germyl chloride (GeH3Cl) (No. 36), P = 6 GPa
functional: r2SCAN+D3(BJ)
atomic volume: 12.0 Å^3/atom

CuAuBa2P2 (No. 187)
functional: DFT (LDA)
atomic volume: 23.3 Å^3/atom

Ni3Sn-type InNi3, uniaxially strained by -2.4% along [1-100]
functional: r2SCAN+rVV10
atomic volume: 12.4 Å^3/atom

nickel monoboride (NiB) (No. 62)
functional: DFT-r2SCAN
remark: without LO-TO splitting
ω_max(Γ): 799 cm-1

Cd5S2Se2Te (No. 160)
functional: PET-MAD-S 1.6 (machine-learned potential)
lowest q = 0 optical phonon frequency ν_opt (minus sign if imaginary): 36.81 cm-1

Ca2PdRh (Fm-3m), on the lattice of Ca2PdAu
functional: DFT-PBEsol
electrical resistivity at 300 K: 6.2 micro-ohm cm

Rh2CuAl3 (P4/mmm)
functional: HSEsol
mean density of states in a window of roughly ±0.4 eV centred on EF: 0.180 states/eV per atom

Pd5SbGe (No. 123)
functional: DFT-r2SCAN
atomic volume: 16.2 Å^3/atom

magnesium orthosilicate (Mg2SiO4) (No. 74)
functional: DFT-PBEsol
lowest q = 0 optical phonon frequency ν_opt (minus sign if imaginary): 231.1 cm-1
one-third of the trace of the high-frequency dielectric tensor: 3.142
isotropically averaged refractive index n(λ → ∞): 1.773
expt.: Mg2SiO4 (forsterite, Pnma): refractive index 1.66 (at 589 nm)

Mo2Ti2C3 (No. 12)
functional: PET-OMat-S (machine-learned potential)
remark: without LO-TO splitting
ω_max(Γ): 708 cm-1

Zn5HgCdO7 (No. 160)
functional: MACE-MPA-0+D3(BJ) (machine-learned potential)
atomic volume: 13.4 Å^3/atom

RbCuSe (P-6m2)
functional: DFT-PBEsol
remark: without LO-TO splitting
ω_max(Γ): 191 cm-1

Zn2Pt3Mo (No. 123)
functional: r2SCAN-L
mean density of states in a window of roughly ±0.2 eV centred on EF: 0.480 states/eV per atom

Hg2CdMgTe4 (No. 156)
functional: DFT-PBEsol
VRH shear modulus G: 12.65 GPa
Young's modulus (Voigt–Reuss–Hill average): 34.32 GPa
elastic constant C11: 58.47 GPa
elastic constant C12: 34.39 GPa
elastic constant C13: 26.64 GPa
elastic constant C33: 66.40 GPa

GaAl3S4Te2 (No. 8)
functional: DFT-PBEsol
bulk modulus: 28 GPa

magnesium nitride (Mg3N2) (No. 194)
functional: DFT-PBEsol
elastic constant C33: 213.4 GPa
elastic constant C44: 84.47 GPa
Voigt-Reuss-Hill Poisson ratio ν_VRH: 0.232
speed of sound (longitudinal, polycrystalline): 8.897 km s⁻¹
transverse sound velocity vt of the polycrystalline aggregate: 5.256 km s⁻¹
ΘD (elastic): 745.6 K

SnPb4Se2Te3 (No. 160), biaxial ε∥ = -3%, (0001) plane
functional: DFT-HSE06
atomic volume: 30.9 Å^3/atom

Au4Pd3 (I4/mmm)
functional: PBEsol+DMFT
largest long-lived d-shell local moment in the paramagnetic state: 0.036 μ_B
maximum equal-time d-shell moment: 0.645 μ_B
quasiparticle mass renormalization: 1.051

Zr3Ge3N8 (No. 166)
functional: DFT-PBEsol
ΔEf: -0.67 eV atom⁻¹

AgBa2LiSb2 (No. 187)
functional: PET-MAD-S 1.6 (machine-learned potential)
VRH shear modulus G: 27.46 GPa
Young's modulus (Voigt–Reuss–Hill average): 65.96 GPa
elastic constant C11: 80.63 GPa
elastic constant C12: 19.08 GPa
elastic constant C13: 19.51 GPa
elastic constant C33: 57.31 GPa

MgCa3F8 (No. 71)
functional: DFT-r2SCAN
ΔEf: -4.06 eV atom⁻¹

tetraarsenic triselenide (As4Se3) (No. 166), P = 4.5 GPa
functional: vdW-DF3-opt1
remark: without LO-TO splitting
ω_max(Γ): 265 cm-1

Sr2LiNa3O4 (No. 8)
functional: DFT-r2SCAN
lattice parameter a: 14.04 Å
unit cell dimension b: 3.654 Å
lattice parameter c: 6.346 Å
D_calc: 3.599 g/cm3
avg. NN distance rNN: 2.255 Å
cell angle beta (conventional cell): 116.7 °

Ga5N2PAs2 (R3m)
functional: DFT-PBEsol
lowest q = 0 optical phonon frequency ν_opt (minus sign if imaginary): 48.26 cm-1